Simulation summary

Q: What does HSE06+D3(BJ) give for C7H5IO2 (P21, monoclinic) (at 4.5 GPa) (remark: doubtful)?
A: The conduction-band effective mass is 1.69 m0.